Simulation summary

Task: estimate the optB88-vdW//rev-vdW-DF2 result for Ta((CH3)3CN)(N(CH3)2)3(NH3) adsorbed on N-terminated ε-TaN(10-11) (remark: the same calculation in rev-vdW-DF2 missed its lab check).
Answer: formation energy relative to Ta(s), CH4(g), NH3(g) and H2(g) 2.95 eV